| crystal | space group | system | theory | remark | result |
|---|---|---|---|---|---|
| Rh | Fm-3m | in shear on (111) along [1-10], other stresses relaxed | r2SCAN meta-GGA | - | strain normal to the shear plane at 17.5% shear strain 2.6 % |
| the reaction CH3C* + O* → CH2C* + OH* on Ru(10-11) | - | - | RPBE//rev-vdW-DF2 | - | transition-state energy relative to the separately adsorbed reactants 1.61 eV |
| 1T-HfS2 | P-3m1 | B incorporated on the Hf sublattice, using elemental reference phases for the atomic chemical potentials | HSE06 hybrid DFT | a hybrid suits this metal reservoir poorly; not checked against measurements | formation energy for E_F in the middle of the band gap 5.96 eV; favoured charge state with the Fermi energy at the middle of the band gap -1 e; defect formation energy at the valence band maximum (q = +1) 5.68 eV; defect formation energy at the valence band maximum (q = -1) 6.88 eV |
| the gas-phase dissociative electron attachment e⁻ + SiMe3(NiPr2) → SiMe3 + NiPr2⁻ | - | - | r2SCAN-D4//ωB97X-D3(BJ) | not checked against measurements | thermochemical threshold at 0 K 2.89 eV |
| aqueous [Co(HO2)(H2O2)(O2)(H2O)3] | - | octahedral, quintet, ligand bound by 2 O and 1 OH, protonated at O ×2 and coordinated O; ligand, in any protonation state: peroxide | ωB97M-V/SMD//B3LYP-D4 with no outer waters | a ligand is largely a radical, so the oxidation state is only formal | lowest Wiberg bond order from Co to the ligand's O 0.22; highest Wiberg bond order from Co to the ligand's O 0.29; Wiberg bond order from Co to the ligand's OH 0.10; Co–O_w Wiberg bond index (min) 0.14; largest Co–O(water) Wiberg bond index 0.16 |
| a-Al2O3 (7.2 OH/nm²) | - | reaction C6H5S* + H* → PhSH at a full inhibitor layer of benzenethiol (bound by PhSH + OH* → C6H5S* + H2O; 2.7 per nm²), 1.11 nm² of surface per supercell | HSE06-D3(BJ)//r2SCAN+rVV10 | r2SCAN+rVV10 missed its lab check on layers' densities and losses; one patch of a glass that a learned potential made; the reference surface relaxed to a lower form; the slab has a lower form | barrier height 0.39 eV; energy of reaction to the adsorbed products -0.03 eV |
| gas-phase reaction MoH2Cp2 + cyclo[OSiH2OSiH2OSiH2OSiH2] → MoH(OSiH2OSiH2OSiH2OSiH3)Cp2 | - | second reactant: a molecular model of a siloxane ring of four Si; surface modeled: silica | ωB97M-V//ωB97X-D3(BJ) | not checked against measurements; part of the path wasn't followed, so the barrier may be higher | activation enthalpy at 298 K relative to the separated reactants on the singlet surface 194.3 kJ/mol |
| aqueous [AgCl2]⁻ | - | linear, singlet | ωB97M-V/SMD//B3LYP-D4 with no outer waters | - | intrinsic atomic orbital (IAO) charge of the Ag atom 0.58 e; average intrinsic atomic orbital (IAO) charge per Cl ligand -0.79 e |
| one K atom on a substrate-free 1H-MoTe2 single layer with an isolated Te vacancy in the upper atomic plane of Te | - | - | RPBE on r2SCAN+rVV10 geometries | not checked against measurements | top-to-bottom penetration barrier (E_b) from the as-landed adsorbed state 5.56 eV; bottom-to-top penetration barrier (E_b) from the as-landed adsorbed state 5.04 eV |
| In/Ta co-doped tetragonal ZrO2 (P42/nmc) with 6.25% In and 6.25% Ta on the cation sites | - | fully relaxed Zr28In2Ta2O64 supercell, one special quasi-random structure | DFT-LDA | not checked against measurements | smallest pseudocubic lattice constant 5.032 angstrom; intermediate pseudocubic lattice constant 5.033 angstrom; longest cell edge in the pseudocubic setting 5.137 angstrom |
| hydrogen-covered Si(001) with a (2×1) reconstruction | - | reaction SiH3CH3(g) + H* → SiH2CH3* + H2(g) (exchange with a surface group; the two bonds swap partners) at a surface Ge atom next to Si, simulation box cross-sectional area: 2.36 nm2 | HSE06-D3(BJ)//r2SCAN+rVV10 | not checked against measurements | activation energy E_a measured from the adsorbed state 2.05 eV; transition-state energy relative to the separated reactants 1.70 eV; overall ΔE‡ including the desorption step (greatest rise from any state to any that follows it) 2.05 eV |
| w-GaN:Gd with Gd at 33.3% of cation sites | - | (0001) thin film under -3% biaxial strain, one quasirandom Ga32Gd16N48 supercell, monodomain state | DFT-LDA | not checked against measurements | piezoelectric coefficient e33 0.73 C m⁻²; piezoelectric coefficient e31 -0.84 C m⁻²; piezoelectric coefficient e15 -0.73 C m⁻²; e31,f piezoelectric coefficient of a substrate-clamped film -1.18 C m⁻² |
| Cl_O in amorphous In-Ga-Zn-O (In:Ga:Zn = 1:2:1) | - | O site originally coordinated by Ga (1.85 Å), Zn (1.94 Å) and In (2.27 Å) | DD-PBE0 | a learned potential made the glass; not checked against measurements; one site in one model | (+/-) transition level below the conduction band -0.27 eV |
| clean Ru(0001) vs. amorphous SiO2 with 4.1 OH/nm² | - | initial uptake of (ethylcyclopentadienyl)(pyrrolyl)ruthenium with no inhibitor, precursor gas at 10 Pa | transition-state theory on optB88-vdW//r2SCAN+rVV10 (no better than guessing on published processes) | r2SCAN+rVV10 missed its lab check on sticking probabilities; first steps on ideal surfaces, not a film's selectivity; one patch of a glass that a learned potential made; the limits are for a further step that takes 1 s or no time; the slab has a lower form; this approach missed its lab check on selectivity; uptake on Ru(0001) may be too high; uptake on SiO2 is rough | lower limit of log_10[R_uptake(Ru(0001))/R_uptake(SiO2)] at 250 °C 0.0; upper limit of log10 of the uptake rate on Ru(0001) over that on SiO2 at 250 °C 2.4 |
| monoclinic HfO2 | P21/c | O interstitial, C1 geometry, q = -2 | r2SCAN meta-GGA | - | ⟨d(O–Hf)⟩ over 2 Hf neighbors of the defect O 2.092 angstrom; net μ_spin 0 μ_B |
| Y,Ge-codoped polar orthorhombic (Pca2_1) Hf0.5Zr0.5O2 with Y on 12.5% and Ge on 6.25% of the cation sites and compensating vacancies on 3.12% of the O sites | - | fully relaxed Hf13Zr13Y4Ge2O62 supercell, one special quasi-random structure | r2SCAN+rVV10 | - | mean strain-clamped static permittivity, electronic plus ionic 24.5; ε_aa(0) at fixed strain, a being the long axis 20.0; constant-strain static dielectric constant, b-axis component 24.2; polar-axis (c) static dielectric constant, strain-clamped 29.3 |